crystal, space group, functional, energy of formation [eV per atom]
CoPd15Se32, P-1, r²SCAN, -0.30